Calculated properties

CaFe4LaSi4 (P4/mmm)
functional: r²SCAN
elastic modulus C33: 133.2 GPa
elastic modulus C44: 75.12 GPa
Poisson's ratio (Voigt–Reuss–Hill average): 0.221
isotropic aggregate V_P: 6.193 km s⁻¹
polycrystalline transverse sound velocity: 3.705 km s⁻¹
Debye temperature from elastic wave velocities: 486.9 K

NNbZr (P4/nmm)
functional: GGA-PBEsol
elastic modulus C33: 399.1 GPa
elastic modulus C44: 96.58 GPa
Poisson's ratio (Voigt–Reuss–Hill average): 0.295
isotropic aggregate V_P: 6.722 km s⁻¹
polycrystalline transverse sound velocity: 3.623 km s⁻¹
Debye temperature from elastic wave velocities: 498.2 K

MgPb3Se4 (I4/mmm)
functional: GGA-PBEsol
elastic modulus C33: 138.0 GPa
elastic modulus C44: 18.48 GPa
median of the energy distribution of optical transitions: 2.569 eV
Poisson's ratio (Voigt–Reuss–Hill average): 0.271
isotropic aggregate V_P: 3.567 km s⁻¹
polycrystalline transverse sound velocity: 2.000 km s⁻¹

CuMg2Sc2 (I4/mmm)
functional: GGA-PBEsol
elastic modulus C33: 62.25 GPa
elastic modulus C44: 53.03 GPa
Poisson's ratio (Voigt–Reuss–Hill average): 0.265
isotropic aggregate V_P: 5.470 km s⁻¹
polycrystalline transverse sound velocity: 3.094 km s⁻¹
Debye temperature from elastic wave velocities: 375.5 K